{"compound": "YLuF2Cl4", "space_group": "C2", "method": "PBEsol", "hole mass (harmonic mean over directions) [m_e]": 1.483, "shear modulus (Hill average) [GPa]": 24.33, "Young's modulus (Hill average) [GPa]": 64.85, "highest zone-centre vibration of the computed cell [cm⁻¹]": 474.4, "energy of mixing from LuFCl2 and YFCl2 in the C2/c structure [meV/atom]": 0.438, "Poisson's ratio (Hill average)": 0.333}
{"compound": "Cd1 Cu6 In1", "space_group": "P-6m2", "method": "PBEsol", "calculated band gap [eV]": 0.00}